{"formula": "V_N–O complex near the Si3N4/polar Al0.25Ga0.75N interface", "case": "in the Al0.25Ga0.75N layer, 3.9 Å from its metal-polar (0001) boundary with Si3N4 (interface 1)", "xc": "r2SCAN meta-GGA", "remark": "one site in one model; not checked against measurements", "passivation reaction energy (negative if exothermic) exchanging atoms with O2 molecules (Fermi level at mid-gap of Al0.25Ga0.75N) [eV]": -5.31, "passivation reaction energy (negative if exothermic) from H2O, releasing H2 (Fermi level at mid-gap of Al0.25Ga0.75N) [eV]": -2.82}
{"formula": "N vacancy near the Si3N4-on-Si(001) interface after O addition to the defect", "case": "d_int = 0.3 Å (in a-Si3N4, from interface #1)", "xc": "r2SCAN meta-GGA", "remark": "one site in one model; the defect moves or rebonds away from this site; includes a wider rearrangement of the stack; its depth differs with its charge; not checked against measurements", "passivation reaction energy (negative if exothermic) exchanging atoms with O2 molecules (Fermi level at mid-gap of Si) [eV]": -7.28, "passivation reaction energy (negative if exothermic) from H2O, releasing H2 (Fermi level at mid-gap of Si) [eV]": -4.79}
{"formula": "an As vacancy with added O near the interface of Al2O3 on As-terminated In0.5Ga0.5As(001)", "case": "1.1 Å into the In0.5Ga0.5As from interface 1, the upper As-terminated (001) face of In0.5Ga0.5As against Al2O3", "xc": "HISS", "remark": "one site in one model; includes a wider rearrangement of the stack; not checked against measurements", "passivation reaction energy (negative if exothermic) exchanging atoms with O2 molecules (Fermi level at mid-gap of In0.5Ga0.5As) [eV]": -3.71, "passivation reaction energy (negative if exothermic) from H2O, releasing H2 (Fermi level at mid-gap of In0.5Ga0.5As) [eV]": -0.95}